First-principles data

a free-standing (100) film of 6 cation layers cut from α-PbO2-type (Pbcn) GeO2, indexed on a 4.3 × 5.3 × 4.8 Å cell, with 1 H2O taken up on each face per 25 Å² cell by one-shot HSE06 on r²SCAN+rVV10 orbitals and geometries (remark: not checked against measurements; sensitive to the arrangement of H; the k-mesh can miss a band edge) -> ionisation energy (mean of both faces) 8.85 eV, electron affinity χ (two-surface average) 4.65 eV, calculated VBM–CBM gap (counting any surface states) 4.20 eV
diffusion of Cu along the coincidence interface between Ir(111) and N-terminated TiN(111), 16:13 supercell match, relative rotation 13.9°, with the strain (0.8% and 0.8%) applied to TiN by r2SCAN meta-GGA (remark: this method missed its lab check; an idealized interface) -> solute segregation energy from the preferred site in bulk iridium (negative for binding) -0.92 eV